Calculated properties

Calculations on oxygen-doped wurtzite AlN (12.5% of the anion sites) with 4.17% compensating cation vacancies (lowest unconstrained ferroelectric switching pathway identified for 48 f.u., Al46N42O6 supercell, zero external stress) with GGA-PBEsol (remark: not checked against measurements) yield a polarization switching barrier of 76.7 meV per formula unit.

With DFT-LDA, we obtain for polar Pca2₁ Hf0.5Zr0.5O2 containing Gd on 6.25% of cation sites together with compensating O-site vacancies on 1.56% of O sites (Hf15Zr15Gd2O63 SQS (one configuration), (001) film strained biaxially by -3%, collective polarization reversal with role reversal of polar and spacer layers) (remark: not checked against measurements) a polarization switching barrier of 44.2 meV per formula unit, an end-point energy difference of the switching path (final minus initial) at fixed dopant arrangement of 28.9 meV per formula unit and a ½ΔP on switching, c-axis component of 58.1 μC/cm2.